Compound  Space group  System  Theory  Result
Co2NiSi3P6  C2  -2.4% biaxial strain in the (010) plane  HSE06 hybrid DFT  energy relative to the unstrained cell 9.356 meV/atom; mean in-plane stress, positive in tension -3.789 GPa
Cs4TlI4Cl  I4  +1.6% uniaxial strain along [100]  DFT-LDA  energy relative to the unstrained cell 0.727 meV/atom; uniaxial stress, positive in tension 0.307 GPa
Sr<sub>2</sub>Ca<sub>2</sub>Bi<sub>2</sub>S  I4/mmm  -4.5% uniaxial strain along [001], other dimensions held  DFT (PBEsol)  energy relative to the unstrained cell 20.48 meV/atom; uniaxial stress, positive in tension -4.746 GPa
HgZn<sub>3</sub>STe<sub>3</sub>  P3m1  +2.4% biaxial strain in the (10-10) plane, other dimensions held  MACE-MPA-0 (machine-learned potential)  energy relative to the unstrained cell 10.01 meV/atom; mean in-plane stress, positive in tension 2.167 GPa
CdZn<sub>5</sub>S<sub>4</sub>Se<sub>2</sub>  P3m1  +4.5% shear strain between [0001] and [11-20]  PET-MAD-S 1.6 (machine-learned potential)  energy relative to the unstrained cell 3.148 meV/atom; shear stress 1.046 GPa
LiNbO3-type ZnSnO<sub>3</sub>  -  +4.5% uniaxial strain along [1-100]  PET-MAD-S 1.6 (machine-learned potential)  energy relative to the unstrained cell 15.74 meV/atom; uniaxial stress, positive in tension 9.803 GPa
TiPt<sub>2</sub>S<sub>3</sub>Se<sub>3</sub>  Cm  -2.25% biaxial strain in the (001) plane, other dimensions held  r2SCAN+D3(BJ)-ATM  energy relative to the unstrained cell 12.76 meV/atom; mean in-plane stress, positive in tension -4.570 GPa
Ga<sub>3</sub>NAs<sub>2</sub>  I-4m2  +1.5% biaxial strain in the (001) plane  r2SCAN meta-GGA  energy relative to the unstrained cell 4.039 meV/atom; mean in-plane stress, positive in tension 2.282 GPa
zinc-blende InSb  F-43m  +3% biaxial strain in the (001) plane, other dimensions held  PET-OMAD-S+D3(BJ) (machine-learned potential)  energy relative to the unstrained cell 17.27 meV/atom; mean in-plane stress, positive in tension 2.712 GPa
ordered Cd<sub>0.2</sub>Zn<sub>0.8</sub>Se  R3m  -2.25% biaxial strain in the (0001) plane  PET-MAD-S 1.6 (machine-learned potential)  energy relative to the unstrained cell 8.617 meV/atom; mean in-plane stress, positive in tension -2.673 GPa
ordered Sn<sub>0.5</sub>Ge<sub>0.25</sub>Si<sub>0.25</sub>  R3m  +3% biaxial strain in the (0001) plane  GFN1-xTB (tight binding)  energy relative to the unstrained cell 15.26 meV/atom; mean in-plane stress, positive in tension 3.033 GPa
Pb<sub>2</sub>MgSnSe<sub>4</sub>  P2/m  +2.25% uniaxial strain along [010]  SG4  energy relative to the unstrained cell 2.296 meV/atom; uniaxial stress, positive in tension 1.293 GPa
ordered Sn<sub>0.25</sub>Ge<sub>0.625</sub>Si<sub>0.125</sub>  P3m1  +1.5% uniaxial strain along [0001]  AM05  energy relative to the unstrained cell 2.173 meV/atom; uniaxial stress, positive in tension 1.806 GPa
LaNiBi  F-43m  +1.2% shear strain between [001] and [110]  AM05  energy relative to the unstrained cell 0.309 meV/atom; shear stress 0.345 GPa
D022 VNi3  I4/mmm  +1.5% biaxial strain in the (001) plane, other dimensions held  PET-OMAD-S (machine-learned potential)  energy relative to the unstrained cell 7.062 meV/atom; mean in-plane stress, positive in tension 6.706 GPa
SrAl<sub>2</sub>S<sub>4</sub>  I422  +1.6% biaxial strain in the (110) plane  DFT-LDA  energy relative to the unstrained cell 3.464 meV/atom; mean in-plane stress, positive in tension 1.610 GPa
GaAl<sub>3</sub>P<sub>2</sub>Bi<sub>2</sub>  R3m  -1.5% biaxial strain in the (0001) plane  r2SCAN+SOC  energy relative to the unstrained cell 4.832 meV/atom; mean in-plane stress, positive in tension -2.042 GPa
LiTlZrF<sub>6</sub>  P312  +3% biaxial strain in the (0001) plane, other dimensions held  BEEF-vdW  energy relative to the unstrained cell 4.664 meV/atom; mean in-plane stress, positive in tension 1.659 GPa
Ba2Ag2S2Se  C2/m  +3% biaxial strain in the (001) plane  AM05  energy relative to the unstrained cell 11.37 meV/atom; mean in-plane stress, positive in tension 2.174 GPa
Zr<sub>2</sub>Ag<sub>3</sub>  P4/nmm  +1% biaxial strain in the (100) plane  PET-MAD-S 1.6 (machine-learned potential)  energy relative to the unstrained cell 0.454 meV/atom; mean in-plane stress, positive in tension 0.300 GPa
ordered In₀.₂₅Ga₀.₂₅Al₀.₅N  R3m, #160  -3.6% biaxial strain in the (0001) plane  SCAN+rVV10  energy relative to the unstrained cell 42.26 meV/atom; mean in-plane stress, positive in tension -16.75 GPa
ordered Ga<sub>0.25</sub>Al<sub>0.75</sub>N  Amm2  -0.5% biaxial strain in the (001) plane  PET-OMAD-S (machine-learned potential)  energy relative to the unstrained cell 0.456 meV/atom; mean in-plane stress, positive in tension -1.373 GPa
Ag<sub>2</sub>InGaSe<sub>2</sub>Te<sub>2</sub>  C2  +1% biaxial strain in the (001) plane  r2SCAN+rVV10  energy relative to the unstrained cell 1.335 meV/atom; mean in-plane stress, positive in tension 0.744 GPa
KTlI<sub>2</sub>  R3m  +1.5% uniaxial strain along [11-20]  DFT (PBEsol)  energy relative to the unstrained cell 0.283 meV/atom; uniaxial stress, positive in tension 0.142 GPa